DFT results

Calculations on Si3Ge in the P-4m2 structure with 0.521% substitution of Si by C (1.9×10²⁰ cm⁻³) (ordered alloy, periodic neutral doping, site next to 4 Si atoms, host r2SCAN lattice (no dopant-induced strain), site symmetry -42m, without spin-orbit coupling) with r2SCAN meta-GGA (remark: not checked against measurements; another form is close in energy, and other methods may prefer it) yield a no. of free carriers per dopant (host conduction or valence band) of 0.00. Calculations on the F-43m phase of AlP with C-for-Al substitution at 6.25% of the Al positions (doping level 1.5×10²¹ cm⁻³) (regularly spaced neutral dopants, constrained to the pristine r2SCAN cell, no SO coupling) with LAK on r2SCAN geometries (remark: not checked against measurements; one dopant per cell can't show mixed charge states) yield a no. of free carriers per dopant (host conduction or valence band) of 0.00. With LAK on r2SCAN geometries, we obtain for 4H-SiC (P63mc) with Tl on 1.56% of the Si sites (7.6×10²⁰ cm⁻³) (periodic array of neutral dopants, site beside 4 C (hexagonal), at the undoped r2SCAN lattice, site symmetry 3m, no spin-orbit coupling) (remark: not checked against measurements; another form is close in energy, and other methods may prefer it; one dopant per cell can't show mixed charge states) a no. of free carriers per dopant (host conduction or valence band) of 0.00. Calculations on C-substituted AlAs (F-43m, 1.56% C occupancy on the Al site, 3.4×10²⁰ cm⁻³) (regularly spaced neutral dopants, constrained to the pristine r2SCAN cell, no SO coupling) with r2SCAN meta-GGA (remark: not checked against measurements; one dopant per cell can't show mixed charge states) yield a no. of free carriers per dopant (host conduction or valence band) of 0.00. With TASK on r2SCAN geometries, we obtain for InGaZnO4 (space group R3m) doped with 3.1×10²¹ cm⁻³ Ge on 25% of the Zn sites (non-SOC calculation, crystal with distinct Ga and Zn layers, ordered array of charge-neutral dopants, local symmetry Cs, undoped lattice constants from r2SCAN) (remark: not checked against measurements; the host is distorted throughout the cell; one dopant per cell can't show mixed charge states) a no. of free carriers per dopant (host conduction or valence band) of 0.00. With HSE06 on r2SCAN geometries, we obtain for cubic SrTiO3 (Pm-3m) with a 6.25% Sn fraction on the Ti sublattice (1.0×10²¹ cm⁻³) (regularly spaced neutral dopants, constrained to the pristine r2SCAN cell, no SO coupling) (remark: not checked against measurements; forms that distort the whole host were lower) a no. of free carriers per dopant (host conduction or valence band) of 0.00 and an energy separation of filled and empty bands in the doped crystal at the calculated k-points of 3.398 eV. With r2SCAN meta-GGA, we obtain for Mn-doped 4H-SiC (P6₃mc, 3.0×10²¹ cm⁻³, 6.25% of C sites substituted) (neutral periodic dopants at a hexagonal site (4 Si neighbours), undoped r2SCAN lattice, m site symmetry, no spin-orbit) (remark: not checked against measurements; another form is close in energy, and other methods may prefer it; one dopant per cell can't show mixed charge states) a no. of free carriers per dopant (host conduction or valence band) of 0.00. Calculations on the F-43m phase of BP with O-for-P substitution at 3.12% of the P positions (doping level 1.3×10²¹ cm⁻³) (neutral impurities periodically arranged on sites of 3m symmetry, undoped crystal's r2SCAN cell dimensions, no spin-orbit interaction) with HSE06 on r2SCAN geometries (remark: not checked against measurements; one dopant per cell can't show mixed charge states) yield a no. of free carriers per dopant (host conduction or valence band) of 0.00. Calculations on 2H-WS2 (P63/mmc) with Te on 6.25% of the S sites (2.3×10²¹ cm⁻³) (bulk layered crystal, periodic array of neutral dopants, at the undoped r2SCAN+rVV10 lattice, no spin-orbit coupling) with HSE06 on r2SCAN+rVV10 geometries (remark: not checked against measurements) yield a no. of free carriers per dopant (host conduction or valence band) of 0.00 and a theoretical undoped host band gap of 1.576 eV. With LAK on r2SCAN geometries, we obtain for Zn2SnO4 (P4122), with 12.5% of Sn replaced by Zr (1.5 × 10^21 cm^-3) (regularly spaced neutral dopants, constrained to the pristine r2SCAN cell, no SO coupling) (remark: not checked against measurements) a no. of free carriers per dopant (host conduction or valence band) of 0.00. With TASK on r2SCAN+rVV10 geometries, we obtain for silicon-doped 2H-MoSe2 (P63/mmc) at a doping level of 6.7×10²⁰ atoms/cm³ (2.08% Se-site substitution) (bulk layered material, ordered neutral dopants, lattice constants fixed at pristine r2SCAN+rVV10 values, SOC neglected) (remark: not checked against measurements; one dopant per cell can't show mixed charge states) a no. of free carriers per dopant (host conduction or valence band) of 0.00. With LAK on r2SCAN geometries, we obtain for 4H-SiC (P63mc) with Cd on 1.56% of the C sites (7.6×10²⁰ cm⁻³) (periodic array of neutral dopants, site beside 4 Si (hexagonal), at the undoped r2SCAN lattice, site symmetry 3m, no spin-orbit coupling) (remark: not checked against measurements; one dopant per cell can't show mixed charge states) a no. of free carriers per dopant (host conduction or valence band) of 0.00.